DFT results

InW3 (#225) | PBEsol | K0 251 GPa